{"compound": "wurtzite SiGe(101̄0) surface", "system": "hydrogen-terminated film, 10.3 Å thick", "method": "DFT (r2SCAN)", "remark": "doubtful: it includes the strain energy of another functional's geometry", "surface formation energy with respect to the bulk and H₂ molecules [J m⁻²]": 0.225}